First-principles data

According to dielectric-dependent r²SCAN hybrid on r²SCAN geometries, V_Ga at the Sb core of the 90° Shockley partial dislocation in GaSb [F-43m, #216] (Burgers vector 1/6⟨112⟩, line along ⟨110⟩, glide plane (111), core structure: glide set, with the double-period reconstruction, one defect per 17.3 Å of line) (remark: the same calculation in r2SCAN missed its lab check in Si; includes the potential of a charged line, which depends on the cell; an electronic state is unsure) has a binding energy to the dislocation (positive if they attract, charge -3) of 1.60 eV.